DFT results

Ca₀.₇Zr₀.₂La₀.₁ amorphous alloy was studied in r2SCAN meta-GGA (remark: a learned potential made the glass; the alloy has partly unmixed; some cells are partly ordered), where its ρ equals 2.58 g/cm^3.
Within a learned potential, a-As₅₈Se₄₂ is found to have a ρ of 4.308 g/cm^3, an atomic density of 33.855 atoms/nm³ and an average number of nearest neighbors per atom of 2.590.
Within r2SCAN+rVV10, a-Al₀.₅₂Hf₀.₃₈Si₀.₁OxNy (N/(N+O) = 0.5) (remark: a learned potential made the glass) is found to have a ρ of 6.20 g/cm^3.
Within r2SCAN+rVV10, amorphous Ge24Te76 (remark: a learned potential made the glass) is found to have a ρ of 5.318 g/cm^3, an E of 18.153 GPa, an average number of nearest neighbors per atom of 2.557, a bond length averaged over all bonds of 2.695 angstrom and a ΔE_form of 0.074 eV atom⁻¹.
amorphous Hf54Si27Zr19 oxide was studied in r2SCAN+rVV10 (remark: a learned potential made the glass), where its ρ equals 6.59 g/cm^3.
Within r2SCAN+rVV10, a-Y₀.₄₅Ta₀.₂₄Ti₀.₂₂Sc₀.₀₉O₁.₈₅ (remark: a learned potential made the glass) is found to have a ρ of 5.79 g/cm^3.
Within r2SCAN+rVV10, amorphous Sn38Ga32In30 oxide (remark: a learned potential made the glass) is found to have a ρ of 6.308 g/cm^3, an E of 116.541 GPa, a mean cation coordination number of 5.432, a bond length averaged over all bonds of 2.049 angstrom and a ΔE_form of -1.840 eV atom⁻¹.
Within r2SCAN+rVV10, a-Zr₀.₇₄Si₀.₂₆O₂ (remark: a learned potential made the glass) is found to have a ρ of 4.602 g/cm^3, an E of 104.824 GPa, a mean cation coordination number of 5.744, a bond length averaged over all bonds of 2.041 angstrom and a ΔE_form of -3.448 eV atom⁻¹.
Within r2SCAN+rVV10, amorphous Ta60Zr34Te6 oxide (remark: a learned potential made the glass) is found to have a ρ of 6.931 g/cm^3, an E of 105.296 GPa, a mean cation coordination number of 5.872, a bond length averaged over all bonds of 2.029 angstrom and a ΔE_form of -3.118 eV atom⁻¹.
Within r2SCAN+rVV10, a-Ga₁₄Ge₁₇In₁₇Te₅₂ (remark: a learned potential made the glass) is found to have a ρ of 5.572 g/cm^3, an E of 29.245 GPa, an average number of nearest neighbors per atom of 3.177, a bond length averaged over all bonds of 2.748 angstrom and a ΔE_form of -0.186 eV atom⁻¹.
a-Ge₂₃Sb₁₈Se₄₁Si₁₈ was studied in r2SCAN+rVV10 (remark: a learned potential made the glass), where its ρ equals 4.39 g/cm^3.
Within r2SCAN+rVV10, amorphous Hf79La21 oxynitride with 7% N (remark: a learned potential made the glass) is found to have a ρ of 8.58 g/cm^3.